Simulation summary

1. CuPdLiGe (space group F-43m): r2SCAN meta-GGA magnetic moment 0.00 μB per atom